First-principles data

Within PET-OMat-S (machine-learned potential), ilmenite-type MgSnO3 is found to have a bulk modulus K of 139 GPa.

Within HSE06@PBE, AgGaS2 (space group I-42d, no. 122) (cell parameters taken from AgGaSe2) is found to have a theoretical energy band gap of 1.7 eV. As measured, unstrained AgGaS2 (I-42d) has a band gap of 2.73 eV.